First-principles data

Within r²SCAN+rVV10, EtOH adsorbed on α-cristobalite SiO2(101) with 4.9 Si-CH3 per nm² (0.61 intact molecules per nm²) is found to have a q<sub>ads</sub> (Bader, net) of -0.01 e and an E<sub>vac</sub>(after adsorption) − E<sub>vac</sub>(before adsorption) of 0.02 eV.

An O atom (bonded to 1 In and 2 Ga; 3.31 Å from the defect) at an O vacancy holding two H (charge 0; as two H on metals; the missing O was bonded to 3 In; nearest metals In at 1.9 Å, In at 2.2 Å, In at 2.3 Å, Zn at 2.9 Å and Zn at 3.2 Å) in amorphous oxide with a metal composition of In:Ga:Zn = 4:2:3 was studied in r²SCAN (remark: not checked against measurements; a learned potential made the glass; with the core hole its sign may differ), where its initial-state chemical shift of the O 1s binding energy from its mean in the defect-free film equals -0.06 eV and its initial-state chemical shift of the O 1s XPS binding energy from the same atom's defect-free value equals 0.09 eV.

Ir on Ga's site in ZnInGaO4 (R3m) was studied in HSE06, where its minimum Ir–O interatomic distance in charge state 0 equals 2.01 Å, its off-center displacement of Ir (charge state 0) equals 0.07 Å, its minimum Ir–O interatomic distance in charge state -1 equals 1.95 Å and its off-center displacement of Ir (charge state -1) equals 0.55 Å.

Within RPBE on r²SCAN geometries, Ir at an Ta site in a-Ta<sub>36</sub>Si<sub>14</sub>N<sub>50</sub> (site average) (remark: not checked against measurements; a learned potential made the glass; only 1 site gave a value) is found to have a substitution energy relative to bulk Ir and bulk Ta of 1.53 eV.